Simulation summary

Within r2SCAN+D3(BJ), silicon diselenide (SiSe<sub>2</sub>) (space group P-3m1) is found to have a bulk modulus B of 43 GPa.
Within MACE-MPA-0 (machine-learned potential), B2 Ga5 P4 Sb3 (space group R3m) (remark: without LO-TO splitting) is found to have an ω<sub>max</sub>(Γ) of 467 cm⁻¹.